Simulation summary

PBEsol predicts that BaSr2SiO5 (space group Fmmm, orthorhombic) has a formation energy per atom of -2.97 eV atom⁻¹.